DFT results

* polar o-HfO2 with 3.12% of the cations replaced by Be and 1.56% of the O sites left vacant as compensation, (111) film at -2% biaxial strain, one quasi-random Hf31BeO63 cell, uniform polarization reversal with the polar and spacer layers swapping roles: DFT (r2SCAN) (remark: the same calculation in r2SCAN+rVV10 missed its lab check; real films switch at far lower fields) E_c,int from the path's maximum slope, forward direction 12.9 MV/cm, theoretical intrinsic coercivity from the steepest slope of the polarization-reversal path, backward 21.5 MV/cm